Calculated properties

According to r2SCAN meta-GGA, a complex of a Te vacancy and a Na-on-Cd substitution in CdTe (cadmium telluride) (charge +1) has a ⟨q_Bader⟩ over 3 Te atoms at 3.7 Å from the defect centre of -0.74 e, a ⟨q_Bader⟩ over 3 Cd atoms at 4.2 Å from the defect centre of 0.56 e, a ⟨q_Bader⟩ over 2 Te atoms at 4.9 Å from the defect centre of -0.60 e, a ⟨q_Bader⟩ over 6 Cd atoms at 4.9 Å from the defect centre of 0.60 e and a ⟨q_Bader⟩ over 3 Te atoms at 5.8 Å from the defect centre of -0.60 e.